Calculations on trigonal HfNbS3Te (space group P3m1, No. 156) (under 0.5 GPa pressure) with PBE+D3(BJ) yield an average DOS within approximately ±0.2 eV of the Fermi level of 0.549 states/eV per atom.
Calculations on tetragonal TaInLaKO6 (space group P4mm, No. 99) with PBEsol (remark: doubtful) yield a direction-averaged hole mass mh (harmonic mean) of 1.506 m_e.
With PBEsol, we obtain for trigonal YScAlN3 (yttrium scandium aluminum nitride) (space group P3m1, No. 156) (biaxial ε∥ = +1%, (0001) plane) a ΔE vs. the undeformed cell of 3.020 meV atom⁻¹ and a mean in-plane stress (negative in compression) of 4.417 GPa.
With PBE+D3(BJ), we obtain for Bi3SbTe6 (space group R-3m) an average volume per atom of 33.1 Å³/atom.
With PBE, we obtain for trigonal La2YLuO6 (lanthanum yttrium lutetium oxide) (space group P3m1, No. 156) (under 3 GPa pressure) an average volume per atom of 14.5 Å³/atom.
Calculations on FeNiB2 (space group Amm2) (+1.5% uniaxial strain along [100]) with PET-OMat-S (machine-learned potential) yield an average volume per atom of 8.0 Å³/atom.
Calculations on trigonal Sc2InN3 (scandium indium nitride) (space group P-3m1, No. 164) with revPBE yield a conduction-band effective mass of 0.52 m_e.
Calculations on tetragonal RbPb2I5 (rubidium lead iodide) (space group I4/mcm, No. 140) (biaxial ε∥ = +0.75%, (110) plane) with PBE+D3(BJ) yield a ΔE vs. the undeformed cell of 0.485 meV atom⁻¹ and a mean in-plane stress (negative in compression) of 0.264 GPa.
With PBEsol, we obtain for orthorhombic Ce-Pt-Sn compound CePtSn (space group Pnma, No. 62) a magnetization M of 0.08 μB/atom.
With PBE, we obtain for monoclinic In2Sc2LuYN6 (space group C2, No. 5) (under 2 GPa pressure) an average volume per atom of 12.8 Å³/atom.
With r²SCAN+D3(BJ)-ATM, we obtain for hexagonal NbMoS4 (niobium molybdenum sulfide) (space group P-6m2, No. 187) (remark: without LO-TO splitting) an ω_max(Γ) of 452 cm⁻¹.
With r2SCAN, we obtain for spinel Ga2MnO4 (remark: not the ground state; doubtful: it includes the strain energy of another functional's geometry) a ΔHf of -2.10 eV per atom.
With PBE, we obtain for Dy6NiSi2Se14 (space group P3) an average volume per atom of 23.9 Å³/atom.
Measurements on unstrained SnO (P4/nmm) find a smallest direct gap of 2.27 eV. With PBEsol+D3(BJ), we obtain for alpha-SnO (space group P4/nmm) (+1% biaxial strain in the (001) plane) (remark: doubtful: the gap is so narrow that the bands may be crossed or inverted) a calculated direct gap Eg,dir of 1.774 eV.
With PBE, we obtain for orthorhombic Ir-Ni-Cu-Al compound IrNi5Cu2Al8 (space group Cmmm, No. 65) (+2.4% strain applied along the [100] axis) an average DOS within approximately ±0.4 eV of the Fermi level of 0.366 states/eV per atom.
With PBE, we obtain for IrCo2Si6 (space group Immm) an average volume per atom of 13.7 Å³/atom.
Calculations on trigonal GeSi3 (space group P3m1, No. 156) with PBE yield a calculated bandgap energy of 0.42 eV.
With PBE, we obtain for Zr3CN (space group R3c) (+3% biaxial strain in the (0001) plane) a calculated bandgap energy of 0.00 eV.
Calculations on tetragonal In4NSb3 (space group P-4m2, No. 115) with PBEsol yield a crystal density of 6.072 g/cc, an avg. NN distance rNN of 2.606 Å, an a-axis lattice constant of 4.332 Å, a c of 12.22 Å and a mean bond length between the N site and its 4 nearest neighbours of 2.337 Å.
Calculations on monoclinic Ga3In3S2Se4 (space group Cm, No. 8) (-1% strain applied along the [100] axis) with HSE06@PBE yield a calculated bandgap energy of 1.37 eV.
Calculations on trigonal CdZn2S3 (cadmium zinc sulfide) (space group P3m1, No. 156) with HSE06+D3(BJ) yield a calculated direct gap Eg,dir of 2.546 eV.
Calculations on SnSiO4 (space group Cmmm) (+2% biaxial strain in the (010) plane) with rigid-ion Morse (force field) yield an average volume per atom of 10.4 Å³/atom.
With PBE+D3, we obtain for rhombohedral In2PSb (space group R3m, No. 160) (same cell size and shape as In2PAs) an average DOS within approximately ±0.2 eV of the Fermi level of 0.033 states/eV per atom.
With PET-OMAD-S (machine-learned potential), we obtain for trigonal YGa3Al2N6 (yttrium gallium aluminum nitride) (space group P3m1, No. 156) an average volume per atom of 12.0 Å³/atom.